Calculated properties

## GeBiSbTe₄ (R3m)
rev-vdW-DF2 results
formation energy: 0.0 eV atom⁻¹